Computed values

Formula & Space group & System & Method & G0W0 avg. electron mass m* [m₀] & avg. m$_{h}$* at the G0W0 level [m₀] \\
\hline
Rb$_{3}$BO$_{3}$ & R$\bar{3}$c & start: r²SCAN, carriers: both & G0W0 from r2SCAN, with spin-orbit coupling where it matters, averaged at 300 K & 0.57 & 6.00 \\